First-principles data

compound	system	theory	average Bader charge of Zr [e]	average Bader charge of O [e]
polar Pca2₁ orthorhombic ZrO2	clamped to the polar phase's (111) plane at +3% biaxial strain, in its own lowest orientation	r2SCAN+rVV10	2.69	-1.35